First-principles data

Pca2_1 ZrO2 with 12.5 cat.% Al clustered on adjacent cation sites and compensating V_O on 3.12% of O sites, stress-free, Zr28Al4O62 cell, single domain, axis 1 the long one and 3 along the polarization as counted from fluorite by r²SCAN+rVV10 (remark: not checked against measurements) -> second-order elastic constant C44 72 GPa, second-order elastic constant C55 40 GPa, second-order elastic constant C66 94 GPa
diamond-cubic germanium, substitutional Bi adjacent to a monovacancy (Bi(Ge)–V(Ge)), at the measured lattice, charge -2, spin 1/2, about Cs symmetry, nucleus: Ge with 4 Ge at 2.45 to 2.46 Å, 4.26 Å from the atom with the most spin, mean of 2 alike by DFT-HSE06 (remark: probably depends on the cell's size; sensitive to the k-mesh) -> local spin population from Voronoi analysis 0.018 electrons, integrated s spin density inside the atomic PAW sphere 0.001 electrons, atomic p spin population ρp (PAW sphere) 0.010 electrons
hydrogen-passivated germanium (111) surface, neutral S atom on Ge's site, 1.25 nm² cell by r²SCAN+rVV10 (remark: this method missed its lab check; includes a rearrangement of the surface; the dopant has lost some of that site's bonds) -> segregation energy to the first (surface) atomic layer, referenced to the eighth layer (negative if favorable) -0.68 eV
zinc blende Si0.5Ge0.5, Sn-on-Ge substitution adjacent to a Si-site vacancy (Sn(Ge)–V(Si)), an ordered alloy, in its lowest form at each charge by DFT-HSE06 (remark: not checked against measurements) -> lowest of the three principal elastic dipole components, charge -1, Fermi level pinned to the VBM (positive = lattice dilation) -18.8 eV, elastic dipole tensor, middle principal component, q = -1, EF at VBM, positive if the defect expands the lattice -2.0 eV, most positive principal value of the elastic dipole tensor for charge state -1, Fermi level pinned at the VBM (positive for an expansive defect) 2.2 eV
hydroxylated α-Al2O3(0001), with 15.3 bridging OH per nm², band of the symmetric Si-C stretch of CH3 bonded to Si (one mode per cell) at the reacting site after the step O-H* + SiMe3Cl → O-SiMe3* + HCl, 1.4 nm² cell by r²SCAN+rVV10 (remark: the product may have lower forms) -> d_avg of the bonds involved in the stretching mode 1.883 Å, Cartesian force constant of the bonded pair projected onto the bond axis 13.7 eV/Å²
unmodified rhenium (0001), ordered monolayer of the thiol C8H18S (R-SH → RS* + ½ H2, R = octyl), 5.08 molecules per nm², 1 per cell by rev-vdW-DF2 -> number of tail bonds in the gauche conformation 0 per cell, average number of molecule–surface bonds 3 per molecule, average S–Re bond length (molecule–surface) 2.60 Å
ZB ZnS(110) at a coverage of 1 H2S per top-layer Zn (2/3 as H2S*, 1/3 as SH* + H*), band of the Mo-O stretch of O bonded to Mo (the higher in wavenumber of 2 such; one mode per cell) at the reacting site after the step S-H* + MoO2Cl2 → S-MoO2Cl* + HCl, 1.2 nm² cell by rev-vdW-DF2 (remark: the product may have lower forms) -> d_avg of the bonds involved in the stretching mode 1.697 Å
wurtzite GaN (space group P63mc), Mg on Ga's site next to Mn on Ga's site, charge -1, Cs symmetry, local vibrational mode: the 3rd highest of 4, in a phonon gap by PBEsol at r²SCAN's lattice (remark: its lab check passed, but had no case like this) -> harm. freq. 352 1/cm
the reaction SiH3CH3* → SiH2CH3* + H* on Si-terminated MnP-type RhSi(011) (axes b < a < c) precovered with 4.4 CH2CHCH2 per nm², 1.58 nm² cell by rev-vdW-DF2 (remark: this method missed its lab check on clean surfaces' barriers; the barrier may be too high, as the path starts above the reactants' lowest state; the saddle is mainly another motion than the bond's breaking; it binds differently on the clean surface) -> difference in gas-referenced transition-state energy between the covered and clean surfaces (covered − clean) 0.86 eV
bare alpha-Fe2O3(01-12), reaction Fe* + BCl3(g) → [1 B in Fe's place]* + FeCl3(g) at a top Fe atom (originally bonded to 5 O), 1.35 nm² cell by r²SCAN+rVV10 (remark: not checked against measurements) -> ΔE of the conversion reaction -0.17 eV
sphalerite-type cadmium telluride, Cu-on-Cd substitution (Cu(Cd)), in its lowest form at each charge by DFT-r2SCAN (remark: not checked against measurements) -> (0/-) CTL above the VBM 0.22 eV, pressure coefficient of the energy separation from the VBM up to the (0/-1) level -10 meV/GPa, pressure dependence of the (0/-1) level depth below EC, d(EC − ET)/dP 89 meV/GPa; vs observed: CdTe (F-43m): defect level above the valence band 147 meV (for Cu, acceptor, substitutional, photoluminescence)
single Ge adatom on the Fe(100) surface by RPBE -> distance to the closest Fe atom at the transition state for the easiest surface hop 2.31 Å, hTS of the easiest hop (zero at the clean surface's outermost atom) 1.21 Å, q_Bader(TS), lowest-barrier hop -0.21 e, abs(ms) of the adatom from Hirshfeld partitioning, saddle point of the lowest-barrier hop 0.20 μ_B
Sn at the Σ9 (114)[1-10] symmetric tilt grain boundary in fcc Ir, substituting for Ir, 0.8 solute atoms per nm² by LAK + Landauer transport (remark: the same calculation in r2SCAN missed its lab check on pure metals' clean boundaries; a lower structure may exist; may not be converged) -> excess specific resistance relative to the clean boundary -0.012 fΩ m², specific resistance (resistance × area) 0.557 fΩ m², mean electron reflection probability 52.9 %, G/A (Landauer) 0.9485 ×10¹⁵ S/m²
reaction CoCp(CO)2* → CoCp(CO)* + CO* on Si-terminated CoSi2(111) precovered with 6.1 I per nm², 1.49 nm² cell by harmonic transition-state theory on RPBE//rev-vdW-DF2 (remark: the layer rearranges into a higher form than its reference, and a lower one may exist; the search may have missed a lower arrangement of the layer; may be too fast, as any rise to the separated fragments isn't counted) -> log10(sr) at 300 °C, with sr the reactive sticking coefficient without blocking by the layer -41.4
near-interface V_O, amorphous Al2O3 on 1L WSe2, 4.3 Å into the amorphous Al2O3 from interface 2, at a site bonded to 3 Al by HISS (remark: one site in one model; shallow levels aren't counted; includes a wider rearrangement of the stack; the defect moves or rebonds away from this site; a lower structure may be missing) -> equilibrium defect charge for any Fermi-level position within the band gap of monolayer WSe2 2 e
IrSi (space group Pnma), In on Si's site, rich limits set by the pure elements or spontaneous vacancies, ignoring other compounds by optB86b-vdW on r²SCAN geometries (remark: not checked against measurements) -> dissolution energy of In from bulk In (Ir-rich) 0.60 eV, dissolution energy of In from bulk In (Si-rich) 1.90 eV
monoclinic HfO2(001) on amorphous SiO2, interstitial H (charge -1; 0.4 Å into the monoclinic HfO2 from the interface; nearest its centre are H at 0.0 Å, Hf at 1.9 Å and Hf at 2.0 Å) in a stack by PBEsol on HSE06 geometries (remark: atoms' shifts narrowly missed their lab check; one small model of the interface) -> defect-induced O 1s core-level binding energy shift (initial-state approximation, single atom at 2.5 Å from the defect centre, higher-valued of 2 groups there) -0.34 eV, defect-induced Si 2p core-level binding-energy shift without final-state effects, for an individual atom 2.6 Å from the defect centre -0.40 eV, defect-induced O 1s core-level binding-energy shift without final-state effects, for an individual atom 2.7 Å from the defect centre -0.44 eV, defect-induced O 1s core-level binding-energy shift without final-state effects, for an individual atom 3.0 Å from the defect centre -0.37 eV, defect-induced Si 2p core-level binding-energy shift without final-state effects, for an individual atom 3.2 Å from the defect centre -0.42 eV, defect-induced O 1s core-level binding-energy shift without final-state effects, for an individual atom 3.3 Å from the defect centre -0.33 eV
amorphous oxide of In and Zn in the atomic ratio 1:5, Zn atom (bonded to 4 O; to 3 O without the defect; 3.94 Å from the defect) at two interstitial H from a split H2 (charge 0; as one H on metal and a hydroxyl; the metals nearest to either H are Zn at 1.7 Å, Zn at 1.7 Å, Zn at 2.3 Å, Zn at 2.4 Å and Zn at 2.6 Å) by DFT-r2SCAN (remark: not checked against measurements; a learned potential made the glass; with the core hole its sign may differ) -> Zn 1s XPS binding energy shift (initial-state approximation) referenced to the mean of all Zn sites in the defect-free film 0.02 eV, initial-state zinc 1s core-electron binding energy minus that of the same atom without the defect -0.87 eV
ZrSiO4 (space group I41/amd), vacancy of O next to interstitial H, charge -2, spin 1/2, about C1 symmetry, nucleus: Zr with 1 H at 1.87 Å and 6 O at 2.23 to 2.66 Å, with the most spin by PBEsol on HSE06 geometries (remark: hardly checked against measurements for such a metal; the orbital term is left out, and may be large; the isotropic part lacks core polarization) -> b(⁹¹Zr) (axial hf coupling, A∥ = a + 2b) 12.5 MHz
Ta4N3 (space group I4/mmm), Ca on Ta's site, vacancy-ordered rock-salt structure, the lowest of the inequivalent sites by PBEsol on r²SCAN geometries (remark: not checked against measurements) -> defect formation energy of dissolved Ca, chemical potentials fixed by bulk Ca and bulk Ta 0.10 eV
O on N's site with added H near the interface of pseudomorphic Al0.25Ga0.75N on GaN(0001), 3.4 Å into the Al0.25Ga0.75N from interface 1, the Ga face, (0001), of GaN against Al0.25Ga0.75N by TASK (remark: one site in one model; its depth differs with its charge; the same calculation in HSE06 missed its lab check) -> +2/0 trap level above the GaN valence band edge 2.01 eV
the gas-phase dissociative electron attachment e⁻ + Y(OAc)3 → Y(OAc)2 + OAc⁻ by r²SCAN-D4//ωB97X-D3(BJ) (remark: not checked against measurements) -> thermodynamic energy threshold E_thr at 0 K 2.85 eV
an O vacancy near the interface of HfO2/SiO2 on Si(001), 0.4 Å into the amorphous SiO2 from interface 3, the second interface of SiO2 with HfO2, at a site bonded to 2 Hf + 1 Si by DFT-HSE06 (remark: one site in one model; a metastable level; not converged with the cell's size; this method missed its lab check) -> mass-weighted atomic displacement on charge capture or emission, ΔQ (+2/+1) 6.7 amu^½ Å
Zn2SnO4 (P4122) doped with 1.5×10^21 cm^-3 Mo on Sn sites (12.5% substitution), periodic array of neutral dopants, at the undoped r2SCAN lattice, no spin-orbit coupling by HSE06 on r²SCAN geometries (remark: not checked against measurements) -> total magnetic moment per dopant 2 μ_B, on-site magnetic moment of molybdenum 1.71 μ_B, magnetic moment on the atoms neighboring Mo 0.07 μ_B